Relaxed structures from a DFT study of these cases:
- C on O's site with added F near the interface of amorphous HfO2 on amorphous InGaZnO4
- C on O's site near the interface of amorphous HfO2 on amorphous InGaZnO4

They can include metastable forms and reference structures, such as a clean host or a free molecule. Learned potentials proposed many of the starting structures, and made any amorphous part.

A periodic cell (CGa20Hf40In20O159Zn20, charge +3, net moment 1 μB), relaxed in r2SCAN:
260
Lattice="11 0 0 0 11 0 0 0 26.3517" pbc="T T T"
O 7.917 1.027 0.066
O 6.073 8.372 0.1
In 1.758 9.293 0.226
O 5.234 0.062 0.434
O 4.412 5.651 0.435
Ga 0.856 4.333 0.69
O 10.313 5.527 0.748
O 3.457 8.227 0.668
In 9.574 2.115 0.921
Zn 5.268 1.996 1.015
O 0.24 7.885 1.152
O 7.633 9.75 1.534
Zn 6.984 7.486 1.598
O 7.155 5.402 1.764
In 4.886 9.559 1.799
In 1.897 1.021 1.865
O 0.758 2.819 1.942
In 9.709 9.508 1.883
O 0.792 10.226 1.854
O 1.812 5.367 1.964
Zn 7.316 0.577 2.092
Ga 9.011 5.476 2.13
O 3.66 2.164 2.152
In 3.673 6.537 2.174
O 8.761 7.398 2.349
O 6.636 2.376 2.406
O 9.322 0.766 2.612
O 9.223 3.634 2.594
Ga 0.707 6.79 2.569
O 3.258 10.488 2.735
Zn 2.917 3.765 2.848
O 5.341 7.735 2.776
Zn 6.201 4.151 2.996
O 2.096 7.76 3.237
O 5.844 10.856 3.387
O 4.484 4.822 3.475
Ga 1.757 9.611 3.529
O 10.44 5.902 3.612
Zn 4.281 1.005 3.672
In 0.086 3.82 3.727
Zn 8.214 2.464 3.916
O 10.359 9.198 3.924
O 1.272 0.618 4.042
In 10.245 0.302 4.531
O 1.946 3.995 4.539
In 9.121 7.537 4.56
In 5.827 7.294 4.733
Ga 6.861 10.411 4.815
O 7.491 6.032 4.917
O 7.35 8.7 4.912
O 10.139 2.631 5.108
O 6.803 3.28 5.052
O 8.211 0.676 5.184
O 3.906 6.638 5.195
O 2.429 9.525 5.291
O 3.803 1.897 5.363
In 3.638 4.574 5.551
In 2.131 0.592 6.001
Zn 5.525 2.123 6.09
Ga 3.091 8.016 6.054
Ga 7.201 4.696 6.152
O 5.975 0.092 6.31
O 0.101 10.586 6.359
O 9.882 7.444 6.528
O 4.861 8.462 6.709
Ga 10.655 3.086 6.83
Zn 0.363 8.687 6.8
Ga 7.789 0.935 7.044
O 5.536 5.015 6.956
O 1.844 7.464 7.241
O 1.041 1.922 7.364
O 0.068 4.768 7.466
Ga 4.893 10.141 7.478
O 9.257 2.119 7.635
O 3.087 4.365 7.602
O 8.378 4.796 7.564
Ga 9.719 6.071 7.697
Zn 5.637 6.965 7.651
O 3.158 10.693 7.693
O 6.573 2.195 7.757
O 8.492 10.471 7.902
Zn 1.725 5.718 8.039
In 10.465 0.305 8.187
Zn 2.292 2.752 8.552
Ga 4.773 4.44 8.699
O 7.234 7.302 8.657
O 0.561 9.453 8.792
In 8.068 3.254 9.069
O 5.76 10.383 9.067
O 4.583 6.314 9.174
In 7.576 9.232 9.268
Ga 2.295 10.067 9.265
Zn 5.63 1.343 9.438
O 4.162 2.754 9.354
O 10.158 6.69 9.466
O 6.34 4.414 9.917
O 2.027 0.678 10.032
O 9.948 0.966 10.004
O 2.031 5.995 10.019
O 3.6 8.953 9.984
Ga 10.787 8.397 10.126
O 1.403 3.145 10.346
O 7.262 1.807 10.415
Ga 3.37 7.169 10.374
In 6.402 6.518 10.477
O 9.208 9.19 10.717
O 9.147 3.837 10.824
Zn 0.479 1.502 10.914
Ga 9.621 5.603 10.908
O 6.465 8.751 11.102
Ga 4.919 9.877 11.091
In 3.282 2.029 11.189
O 4.883 0.724 11.264
Ga 1.613 4.713 11.258
O 1.185 8.484 11.271
In 8.591 0.579 11.47
Zn 6.668 3.169 11.716
O 8.148 6.402 11.654
O 4.573 6.695 11.796
O 0.059 5.318 12.038
O 3.067 4.01 12.241
O 10.445 1.239 12.633
In 8.449 8.348 12.598
O 1.855 10.729 12.66
Ga 4.301 5.208 12.837
O 4.249 9.404 12.774
C 2.011 0.861 12.929
In 9.715 3.167 12.891
O 7.79 2.075 13.037
O 5.925 4.338 13.067
Ga 1.094 8.306 13.059
O 8.282 10.408 13.166
Zn 5.423 8.119 13.42
O 1.955 6.675 13.477
O 10.37 7.728 13.485
Zn 7.365 5.666 13.678
O 9.149 4.838 13.944
O 7.083 7.539 13.91
O 0.589 3.638 14.016
Zn 10.002 10.751 14.026
Hf 0.145 5.724 14.169
Zn 3.657 10.063 14.439
O 4.251 5.725 14.633
Hf 7.342 1.088 14.766
Hf 1.875 2.23 14.798
O 1.835 8.897 14.755
O 0.324 0.008 15.343
O 3.212 0.674 15.33
Hf 2.914 7.165 15.298
O 5.764 2.25 15.436
O 4.557 8.436 15.38
O 8.764 2.524 15.586
Hf 5.188 4.16 15.602
O 5.967 10.734 15.643
O 6.982 5.095 15.651
O 8.7 10.996 15.681
O 3.151 3.363 15.814
O 1.538 5.724 15.793
O 10.075 6.059 15.913
Hf 8.84 4.494 16.139
O 0.822 2.17 16.416
Hf 9.999 1.207 16.629
Hf 0.978 9.624 16.74
Hf 4.687 0.937 16.805
Hf 5.979 8.999 16.844
O 7.523 7.738 16.953
O 2.245 7.87 17.155
O 10.611 8.196 17.212
Hf 0.47 6.35 17.443
O 10.834 4.222 17.489
O 5.239 4.43 17.525
Hf 1.863 3.395 17.702
O 10.32 10.604 17.855
O 8.189 4.658 17.985
O 5.069 7.547 17.979
O 4.698 10.204 18.012
O 6.05 1.578 18.123
O 2.096 10.436 18.131
O 3.487 2.143 18.198
Hf 6.669 6.101 18.215
Hf 8.861 8.673 18.258
O 9.325 1.933 18.379
O 7.351 10.016 18.384
O 2.034 5.246 18.569
Hf 3.421 8.562 18.962
O 1.049 2.244 19.084
Hf 5.269 3.243 19.267
Hf 9.909 3.742 19.295
O 10.521 6.077 19.297
O 8.047 7.152 19.347
Hf 9.864 0.431 19.743
Hf 2.584 0.848 19.727
O 1.572 7.866 19.692
Hf 6.396 0.349 19.817
O 5.813 5.315 19.815
O 9.902 9.119 19.97
O 6.864 2.514 20.31
O 4.599 1.304 20.363
Hf 1.364 5.87 20.417
O 8.615 4.673 20.473
O 3.124 9.97 20.474
O 0.642 0.131 20.643
O 4.187 7.612 20.599
O 8.181 0.112 20.789
O 9.775 2.199 20.831
O 4.096 3.829 20.788
O 0.381 4.173 20.816
Hf 9.223 6.527 20.972
Hf 0.678 9.111 21.128
O 6.034 9.931 21.398
O 2.337 1.961 21.464
Hf 4.659 5.742 21.602
O 0.111 7.043 21.752
Hf 0.467 2.356 21.916
Hf 7.612 3.587 21.873
O 8 7.79 21.925
O 2.534 5.961 22.009
Hf 4.199 9.211 22.21
O 6.498 5.214 22.309
Hf 4.167 2.344 22.357
Hf 7.928 9.747 22.393
O 2.103 8.707 22.546
O 10.107 9.556 22.565
O 4.068 0.203 22.818
O 8.905 5.467 22.829
O 6.195 2.454 22.933
O 5.087 7.385 23.045
O 4.149 4.297 23.208
O 0.589 0.848 23.449
O 8.762 2.855 23.375
Hf 1.556 6.987 23.494
O 0.472 3.447 23.566
Hf 7.244 6.707 23.584
O 8.531 0.074 23.996
O 7.225 8.769 24.09
O 3.308 2.114 24.312
Hf 10.405 10.44 24.402
Hf 9.688 4.42 24.456
O 3.97 9.238 24.486
O 6.147 0.309 24.556
Hf 7.31 2.013 24.647
O 0.096 6.037 24.557
O 2.955 6.333 24.724
Hf 4.153 0.213 24.853
O 5.897 5.842 24.895
O 0.643 8.623 24.878
Hf 1.228 2.035 25.009
Hf 3.991 4.319 25.176
O 8.525 6.372 25.198
Hf 4.591 7.415 25.316
O 8.203 3.648 25.687
O 5.572 3.055 25.752
Hf 7.275 10.016 25.787
O 10.843 0.751 25.948
O 10.74 3.264 25.915
Hf 10.181 7.282 25.857
O 9.318 9.234 25.91
O 2.249 3.689 25.998
O 2.409 0.356 26.088
Zn 6.739 4.791 26.327

A periodic cell (CGa20Hf40In20O159Zn20, charge +1, net moment 3 μB), relaxed in r2SCAN:
260
Lattice="11 0 0 0 11 0 0 0 26.3517" pbc="T T T"
O 7.868 1.049 0.059
O 6.048 8.403 0.107
In 1.717 9.32 0.238
O 4.378 5.711 0.436
O 5.174 0.092 0.465
Ga 0.871 4.345 0.715
O 3.433 8.273 0.666
In 9.526 2.172 0.889
O 10.376 5.604 0.886
Zn 5.227 2.03 0.993
O 0.204 7.97 1.122
O 7.625 9.785 1.535
Zn 6.975 7.512 1.597
O 7.178 5.44 1.685
In 4.835 9.575 1.822
In 1.879 1.052 1.905
In 9.691 9.566 1.862
O 0.737 10.305 1.852
O 0.747 2.85 1.982
O 1.84 5.372 1.99
Zn 7.26 0.605 2.068
O 3.653 2.166 2.196
Ga 8.992 5.523 2.233
In 3.634 6.609 2.199
O 8.781 7.466 2.311
O 6.609 2.432 2.359
Ga 0.65 6.779 2.476
O 9.219 3.676 2.639
O 9.244 0.878 2.653
O 5.352 7.756 2.785
O 3.196 10.458 2.834
Zn 2.947 3.786 2.901
Zn 6.177 4.224 2.876
O 1.985 7.836 3.134
O 5.842 10.867 3.404
O 4.506 4.898 3.472
O 10.456 5.942 3.645
Ga 1.611 9.626 3.577
Zn 4.23 0.953 3.71
Zn 8.137 2.465 3.837
In 0.098 3.856 3.784
O 10.324 9.305 3.932
O 1.217 0.635 4.094
O 7.659 5.993 4.533
In 9.115 7.614 4.52
In 10.184 0.393 4.59
O 1.988 4.003 4.591
In 5.782 7.181 4.748
Ga 6.828 10.383 4.85
O 6.782 3.265 5.049
O 3.668 6.828 4.971
O 7.279 8.654 5
O 8.165 0.676 5.237
O 10.185 2.656 5.195
O 3.739 1.747 5.393
O 2.056 9.45 5.441
In 3.642 4.811 5.556
Ga 7.263 4.816 5.891
In 2.015 0.645 6.08
Zn 5.431 2.171 6.061
Ga 2.991 8.028 6.135
O 5.972 0.097 6.344
O 5.634 5.601 6.33
O 9.909 7.539 6.479
O 10.954 10.764 6.5
O 4.745 8.487 6.732
Zn 0.378 8.823 6.76
Ga 10.62 3.086 6.933
Ga 7.729 0.99 7.081
O 0.062 4.792 7.445
O 8.332 4.91 7.399
O 1.813 7.47 7.422
Ga 4.864 10.158 7.482
O 0.985 1.952 7.599
O 3.262 4.507 7.585
Ga 9.748 6.125 7.593
O 6.452 2.255 7.718
Zn 5.563 6.981 7.716
O 3.134 10.762 7.709
O 9.182 2.188 7.761
Zn 1.732 5.642 8.082
O 8.444 10.625 8.099
In 10.391 0.423 8.435
O 7.207 7.283 8.68
In 7.8 3.474 8.921
O 0.571 9.566 8.853
Zn 2.017 2.326 9.132
O 5.728 10.418 9.071
Ga 4.207 4.558 9.242
Ga 2.354 10.018 9.237
O 4.518 6.461 9.257
O 10.243 6.702 9.34
In 7.562 9.199 9.268
Zn 5.509 1.415 9.421
O 3.93 2.699 9.547
O 6.097 4.482 9.998
O 3.62 8.919 9.971
O 2.401 5.423 10.107
Ga 10.889 8.354 10.087
O 2.141 0.493 10.276
O 7.171 1.966 10.293
O 10.089 0.971 10.411
In 6.34 6.59 10.534
Ga 3.15 7.162 10.525
O 9.007 3.98 10.6
O 9.265 9.064 10.629
Ga 9.625 5.704 10.781
O 1.36 2.795 10.939
Ga 4.908 9.862 11.043
O 1.389 7.91 11.085
O 6.465 8.773 11.096
O 5.038 0.69 11.298
In 8.311 0.635 11.355
Zn 0.634 0.578 11.522
In 3.379 1.896 11.52
Ga 1.705 4.459 11.631
O 8.179 6.448 11.625
Zn 6.796 3.343 11.704
O 10.998 5.23 11.909
O 4.555 6.755 11.877
O 3.474 3.946 12.164
In 9.897 3.22 12.43
In 8.577 8.45 12.576
O 0.293 9.955 12.57
O 4.188 9.369 12.716
O 7.98 2.161 12.89
Ga 4.478 5.236 12.886
Ga 1.072 8.333 12.973
O 8.058 10.503 13.03
O 6.193 4.521 13.132
O 10.868 1.549 13.171
C 2.962 0.823 13.448
O 10.392 7.499 13.372
Zn 5.506 8.171 13.362
O 2.012 6.687 13.463
O 1.165 3.921 13.597
Zn 7.769 5.779 13.693
O 7.197 7.607 13.85
O 9.393 4.592 13.975
Zn 10.307 10.723 13.972
Hf 0.206 5.734 14.134
Zn 3.529 10.068 14.346
Hf 1.396 2.166 14.516
Hf 7.435 0.975 14.619
O 4.291 5.561 14.715
O 1.837 8.836 14.766
O 5.681 2.271 15.06
O 4.626 8.356 15.227
Hf 2.97 7.107 15.291
Hf 5.676 4.246 15.398
O 8.985 10.892 15.385
O 0.677 0.328 15.526
O 8.448 2.361 15.722
O 7.346 5.211 15.665
O 6.074 10.84 15.698
O 2.894 2.642 15.832
O 1.636 5.632 15.842
O 0.106 2.805 15.913
O 10.187 6.021 15.912
O 3.349 10.733 16.131
Hf 9.171 4.281 16.197
Hf 4.548 1.296 16.523
Hf 10.005 1.159 16.594
Hf 1.266 9.722 16.732
Hf 5.826 9.041 16.761
O 7.5 8.058 16.918
O 2.372 7.845 17.145
O 10.779 8.252 17.138
O 5.371 4.253 17.321
Hf 1.783 3.371 17.494
Hf 0.58 6.407 17.463
O 10.873 4.325 17.647
O 5.053 7.385 17.811
O 10.471 10.598 17.82
O 5.85 1.464 18.028
O 8.289 4.622 17.956
Hf 6.737 6.107 18.141
Hf 9.019 8.753 18.146
O 9.323 1.978 18.308
O 3.471 2.286 18.259
O 2.234 10.252 18.349
O 5.112 9.893 18.513
O 1.026 1.969 18.621
O 2.103 5.151 18.562
O 7.949 10.409 18.557
Hf 3.525 8.491 19.004
Hf 5.215 3.213 19.16
O 8.095 7.183 19.196
Hf 9.819 3.78 19.313
O 10.569 6.12 19.317
Hf 9.655 0.415 19.656
Hf 2.55 0.838 19.679
O 5.821 5.293 19.677
O 1.644 7.77 19.684
Hf 6.302 0.239 19.757
O 9.961 8.944 19.973
O 6.838 2.496 20.163
O 4.551 1.265 20.36
Hf 1.373 5.771 20.39
O 8.616 4.774 20.535
O 0.508 0.168 20.602
O 4.257 7.58 20.628
O 2.995 9.92 20.6
O 0.419 4.028 20.712
O 9.683 2.201 20.769
O 4.157 3.825 20.788
O 8.095 0.169 20.929
Hf 9.243 6.681 20.92
Hf 0.776 9.122 21.044
O 2.262 1.993 21.37
O 5.975 9.915 21.434
Hf 4.663 5.716 21.59
Hf 7.527 3.53 21.744
O 0.149 7.018 21.75
Hf 0.375 2.234 21.879
O 7.894 7.824 21.856
O 2.542 5.934 21.992
Hf 4.171 9.221 22.25
Hf 4.115 2.329 22.322
O 6.505 5.198 22.273
Hf 7.892 9.772 22.4
O 2.071 8.686 22.594
O 10.066 9.55 22.563
O 4.02 0.217 22.832
O 6.147 2.413 22.871
O 8.95 5.638 22.858
O 5.076 7.379 23.076
O 4.141 4.284 23.209
O 8.696 2.895 23.27
O 0.602 0.811 23.448
O 0.397 3.397 23.516
Hf 1.523 6.965 23.463
Hf 7.241 6.717 23.557
O 8.505 0.107 24.013
O 7.243 8.753 24.115
O 3.25 2.112 24.288
Hf 9.68 4.419 24.353
Hf 10.389 10.416 24.375
O 3.952 9.26 24.501
O 6.11 0.3 24.563
Hf 7.291 1.993 24.588
O 0.086 6.019 24.601
O 2.946 6.338 24.704
Hf 4.112 0.234 24.865
O 5.882 5.835 24.878
O 0.605 8.624 24.883
Hf 1.192 2.061 25.002
Hf 3.996 4.348 25.177
O 8.479 6.337 25.26
Hf 4.576 7.419 25.315
O 8.234 3.598 25.628
O 5.563 3.059 25.719
Hf 7.262 10.021 25.79
O 10.78 0.807 25.916
O 10.74 3.346 25.921
Hf 10.145 7.271 25.869
O 9.291 9.248 25.904
O 2.256 3.686 26.009
O 2.369 0.384 26.11
Zn 6.855 4.841 26.237

A periodic cell (CGa20Hf40In20O159Zn20), relaxed in r2SCAN:
260
Lattice="11 0 0 0 11 0 0 0 26.3517" pbc="T T T"
O 7.867 1.041 0.058
O 6.051 8.388 0.114
In 1.733 9.306 0.229
O 4.382 5.696 0.437
O 5.185 0.077 0.459
Ga 0.877 4.333 0.72
O 3.442 8.255 0.669
In 9.524 2.164 0.884
O 10.384 5.591 0.881
Zn 5.246 2.016 0.998
O 0.218 7.956 1.121
O 7.628 9.775 1.537
Zn 6.978 7.491 1.601
O 7.181 5.419 1.699
In 4.851 9.557 1.818
O 0.758 10.288 1.845
In 1.89 1.039 1.903
In 9.703 9.566 1.851
O 0.766 2.841 1.986
O 1.847 5.358 1.996
Zn 7.277 0.596 2.072
O 3.666 2.15 2.192
Ga 9.001 5.507 2.223
In 3.648 6.586 2.211
O 8.791 7.45 2.294
O 6.634 2.42 2.354
Ga 0.662 6.769 2.477
O 9.272 0.849 2.632
O 9.233 3.66 2.632
O 5.361 7.74 2.794
O 3.215 10.441 2.828
Zn 2.96 3.764 2.913
Zn 6.198 4.2 2.92
O 2.001 7.819 3.134
O 5.854 10.856 3.392
O 4.513 4.873 3.479
O 10.462 5.93 3.637
Ga 1.633 9.61 3.572
Zn 4.244 0.937 3.707
In 0.112 3.849 3.785
Zn 8.169 2.45 3.855
O 10.337 9.291 3.914
O 1.242 0.616 4.087
O 7.662 5.991 4.542
In 9.123 7.606 4.503
In 10.206 0.376 4.58
O 1.997 3.988 4.599
In 5.789 7.181 4.768
Ga 6.852 10.381 4.833
O 6.783 3.271 5.023
O 3.678 6.799 4.97
O 7.297 8.651 4.979
O 8.181 0.681 5.216
O 10.178 2.639 5.172
O 3.755 1.747 5.382
O 2.076 9.421 5.434
In 3.648 4.787 5.581
Ga 7.268 4.806 5.894
In 2.044 0.624 6.081
Zn 5.447 2.156 6.062
Ga 3.015 8.005 6.138
O 5.988 0.09 6.317
O 5.64 5.581 6.342
O 9.934 7.522 6.45
O 10.982 10.743 6.472
O 4.785 8.457 6.708
Zn 0.41 8.796 6.745
Ga 10.639 3.048 6.917
Ga 7.747 0.97 7.081
O 0.097 4.765 7.374
O 8.348 4.899 7.393
O 1.838 7.412 7.404
Ga 9.792 6.089 7.54
Ga 4.916 10.129 7.473
O 1.016 1.936 7.558
O 3.275 4.442 7.618
O 6.473 2.245 7.703
Zn 5.583 6.957 7.734
O 3.178 10.704 7.678
O 9.201 2.167 7.76
O 8.489 10.567 8.02
Zn 1.747 5.599 8.107
In 10.431 0.382 8.41
O 7.207 7.281 8.713
O 0.623 9.512 8.788
In 7.808 3.467 8.92
O 5.79 10.418 9.04
Zn 2.061 2.381 9.104
O 4.506 6.454 9.249
Ga 2.386 10.035 9.241
Ga 4.207 4.53 9.293
O 10.297 6.658 9.282
In 7.611 9.204 9.268
Zn 5.465 1.386 9.451
O 3.929 2.678 9.655
O 6.093 4.488 10.002
Ga 10.945 8.3 10.017
O 3.655 8.948 10.021
O 2.054 0.577 10.117
O 2.395 5.43 10.129
O 7.137 1.993 10.28
O 9.998 0.821 10.367
Ga 3.167 7.161 10.533
O 9.036 3.99 10.578
In 6.322 6.596 10.562
O 9.35 8.986 10.608
O 1.055 2.921 10.738
Ga 9.624 5.721 10.739
O 1.428 8.008 11.088
O 6.549 8.791 11.116
Ga 4.948 9.805 11.158
O 5.1 0.631 11.335
In 8.241 0.685 11.378
Zn 0.571 1.053 11.42
Ga 1.624 4.414 11.609
O 8.177 6.432 11.617
In 3.31 1.633 11.677
Zn 6.632 3.32 11.696
O 10.997 5.422 11.907
O 4.534 6.703 11.866
O 3.381 3.833 12.179
In 9.762 3.324 12.482
In 8.587 8.426 12.526
O 1.072 10.415 12.721
O 4.276 9.35 12.836
O 7.821 2.174 12.902
Ga 4.357 5.182 12.875
Ga 1.263 8.457 12.972
O 8.35 10.502 13.037
O 6.114 4.527 13.126
C 2.047 0.459 13.213
O 10.607 1.617 13.193
O 2.062 6.738 13.45
O 10.524 7.81 13.361
O 1.042 3.947 13.524
Zn 5.547 8.203 13.546
Zn 7.677 5.785 13.683
O 7.263 7.634 13.866
Zn 10.3 10.78 13.902
O 9.349 4.713 13.962
Hf 0.234 5.833 14.077
Zn 3.355 10.363 14.237
Hf 1.389 2.114 14.422
Hf 7.451 1.013 14.667
O 4.221 5.491 14.713
O 1.894 8.84 14.814
O 5.663 2.261 15.078
Hf 3.005 7.126 15.312
Hf 5.648 4.239 15.398
O 4.742 8.168 15.361
O 8.973 10.923 15.433
O 0.635 0.289 15.557
O 8.44 2.41 15.729
O 7.31 5.222 15.655
O 6.13 10.841 15.722
O 2.88 2.555 15.773
O 1.625 5.649 15.796
O 0.102 2.782 15.894
O 10.197 6.076 15.863
Hf 9.176 4.328 16.166
O 3.482 10.641 16.166
Hf 4.536 1.269 16.541
Hf 10.009 1.173 16.609
Hf 1.274 9.711 16.736
Hf 5.804 9.086 16.804
O 7.482 8.092 16.948
O 2.377 7.82 17.172
O 10.785 8.266 17.157
O 5.353 4.278 17.331
Hf 1.748 3.342 17.421
Hf 0.584 6.408 17.432
O 10.857 4.342 17.599
O 8.298 4.662 17.932
O 5.059 7.421 17.933
O 10.434 10.606 17.87
O 5.846 1.473 18.051
O 3.45 2.283 18.236
Hf 6.717 6.134 18.153
Hf 9.016 8.777 18.155
O 9.3 2.007 18.322
O 2.208 10.255 18.369
O 2.083 5.125 18.525
O 1.002 1.972 18.593
O 5.092 9.925 18.583
O 7.932 10.419 18.609
Hf 3.523 8.502 19.032
Hf 5.194 3.224 19.155
O 8.091 7.193 19.199
Hf 9.813 3.819 19.291
O 10.577 6.103 19.304
Hf 9.62 0.462 19.663
Hf 2.528 0.845 19.675
O 5.811 5.299 19.693
O 1.649 7.766 19.707
Hf 6.285 0.254 19.783
O 9.956 8.868 20
O 6.815 2.512 20.173
O 4.525 1.28 20.368
Hf 1.382 5.758 20.364
O 8.605 4.799 20.52
O 0.468 0.182 20.609
O 2.964 9.936 20.628
O 0.419 4.025 20.703
O 4.246 7.602 20.674
O 9.647 2.249 20.78
O 4.13 3.834 20.782
Hf 9.252 6.71 20.903
O 8.087 0.188 20.967
Hf 0.769 9.124 21.049
O 2.243 1.994 21.375
O 5.969 9.92 21.466
Hf 4.667 5.715 21.591
Hf 7.551 3.532 21.738
O 0.155 7 21.751
Hf 0.355 2.245 21.878
O 7.89 7.819 21.867
O 2.541 5.919 21.981
Hf 4.109 2.332 22.315
O 6.507 5.19 22.278
Hf 4.16 9.218 22.263
Hf 7.883 9.769 22.412
O 2.062 8.677 22.607
O 10.067 9.54 22.572
O 4.011 0.222 22.838
O 6.15 2.416 22.869
O 8.948 5.619 22.857
O 5.08 7.375 23.096
O 4.145 4.282 23.207
O 8.702 2.885 23.282
O 0.593 0.812 23.448
Hf 1.522 6.944 23.447
O 0.398 3.4 23.519
Hf 7.245 6.704 23.559
O 8.508 0.098 24.023
O 7.249 8.743 24.129
O 3.252 2.118 24.291
Hf 9.676 4.42 24.362
Hf 10.393 10.409 24.377
O 3.953 9.259 24.51
O 6.114 0.292 24.555
Hf 7.29 1.988 24.583
O 0.089 6.014 24.603
O 2.948 6.326 24.702
Hf 4.117 0.237 24.865
O 5.889 5.821 24.885
O 0.605 8.62 24.887
Hf 1.192 2.057 25
Hf 3.996 4.337 25.174
O 8.488 6.327 25.261
Hf 4.578 7.406 25.315
O 8.231 3.592 25.637
O 5.563 3.046 25.72
Hf 7.261 10.015 25.793
O 10.785 0.8 25.92
O 10.742 3.336 25.924
Hf 10.152 7.267 25.873
O 9.296 9.243 25.913
O 2.256 3.681 26.007
O 2.375 0.381 26.107
Zn 6.841 4.82 26.254
